Computed values

LiO8Os2Tl (C2/m) by DFT (r2SCAN) → Fermi-level density of states 0.051 per eV per atom
AgZn3 (Pmm2) by DFT (r2SCAN) → Fermi-level density of states 0.21 per eV per atom
AuBa3 (Pnma) by DFT (r2SCAN) → Fermi-level density of states 0.87 per eV per atom
HoMnSi (Pnma) by DFT (r2SCAN) → Fermi-level density of states 0.75 per eV per atom